{"compound": "NbV3", "space_group": "Fm-3m", "method": "PET-OMAD-S (machine-learned potential)", "formation enthalpy [eV per atom]": 0.05}